DFT results

triclinic C26H8Br2F14N2O4 [P-1], P = 2 GPa
functional: HSE06+D3
remark: doubtful: two programs disagree under rVV10
electron band mass: 2.04 m_e

PbHg3Te4 [I-42m]
functional: DFT-PBEsol
remark: doubtful: the gap is so narrow that the bands may be inverted
electron band mass: 0.18 m_e

Ba4Zr3O10 [I4/mmm], at 4 GPa
functional: DFT-r2SCAN
electron band mass: 0.53 m_e

ilmenite-type ZnTiO3 [R-3]
functional: DFT-r2SCAN
remark: doubtful
electron band mass: 3.20 m_e

monoclinic C8H18N2Te4 [C2/m], P = 2 GPa
functional: rVV10
electron band mass: 0.97 m_e

rhombohedral ordered Hf0.75Zr0.25O2 [R-3m], P = 15 GPa
functional: DFT-PBEsol
electron band mass: 0.90 m_e

tetragonal K2 Mg1 S4 Sn1 [P-42m]
functional: DFT-PBEsol
electron band mass: 0.34 m_e

rhombohedral Lu1 O1 Si1 [R-3m]
functional: TM
remark: doubtful
electron band mass: 0.27 m_e

wurtzite MgTe [P63mc], +1.8% shear strain between [1-100] and [11-20]
functional: DFT-PBEsol
electron band mass: 0.17 m_e

monoclinic ordered Bi2S1.5Te1.5 [Cm], +1.5% biaxial strain parallel to (0001)
functional: DFT (LDA)
electron band mass: 0.32 m_e

tetragonal B1 Li1 Mg1 N2 [I-4m2]
functional: HSEsol
electron band mass: 0.48 m_e

orthorhombic N3 Nb1 Sr3 [Cmcm], using the Ca3NbN3 cell parameters
functional: DFT-r2SCAN
electron band mass: 0.72 m_e

orthorhombic ordered Sc0.25Al0.5Ga0.25N [Cmmm]
functional: HLE16
electron band mass: 0.66 m_e

lithium niobate-type MgTiO3, +0.75% [1-100] uniaxial strain
functional: MGGAC
remark: doubtful: the k-points may have missed a band edge, or a crossing of bands
electron band mass: 1.88 m_e

tetragonal H8 Si1 [I-4m2], P = 2 GPa
functional: r2SCAN+D3(BJ)
remark: doubtful
electron band mass: 0.67 m_e

triclinic C8H8OSe2 [P-1], P = 2 GPa
functional: r2SCAN+D3(BJ)
remark: doubtful
electron band mass: 3.76 m_e

triclinic ordered GaInTe2.5Se0.5 [P1]
functional: DFT-r2SCAN
electron band mass: 0.14 m_e

rhombohedral La1 Te2 Tl1 [R-3m]
functional: DFT-PBEsol
electron band mass: 0.65 m_e

WMo2S3Se3 [Cm]
functional: mTASK
remark: doubtful
electron band mass: 0.67 m_e

monoclinic C8H6S2 [P21/c]
functional: PBEsol+D3(BJ)
electron band mass: 2.93 m_e

orthorhombic ordered Mg0.5Zn0.5SnTe2 [Pmm2]
functional: SCAN
electron band mass: 0.28 m_e

orthorhombic C2 N2 S2 Se1 [Pnma], +1.2% biaxial strain parallel to (001)
functional: r2SCAN+D3(BJ)
electron band mass: 0.79 m_e

CdZn6Se7 [R3m]
functional: DFT-PBEsol
electron band mass: 0.08 m_e

orthorhombic Cs1 H7 Y2 [Cmmm]
functional: DFT-r2SCAN
remark: doubtful
electron band mass: 0.69 m_e

monoclinic C8H8Br4 [P21/c]
functional: rVV10
remark: doubtful
electron band mass: 2.24 m_e

KLiZn3O4 [Cm]
functional: SG4
electron band mass: 0.28 m_e

cinnabar-type HgSe, shear strain of +3.6% between the [11-20] and [1-100] directions
functional: LDA (VWN)
electron band mass: 1.36 m_e
observed: unstrained HgSe (F-43m): electron mass = 0.03 m_e (density-of-states)

tetragonal Ag2 Be1 Se4 Sn1 [I-4]
functional: DFT-PBEsol
electron band mass: 0.06 m_e

monoclinic Ca1 Pb1 Sn1 Sr1 Te4 [P2/m], +2% [010] uniaxial strain
functional: DFT-r2SCAN
electron band mass: 0.22 m_e

orthorhombic Lu2 S1 Se2 [Immm], +1% [001] uniaxial strain
functional: mTASK
electron band mass: 0.43 m_e

cubic NaTaO3 [Pm-3m]
functional: TASK
remark: doubtful
electron band mass: 0.44 m_e

trigonal Pb2 Sr1 Te3 [P-3m1]
functional: r2SCAN+SOC
electron band mass: 0.13 m_e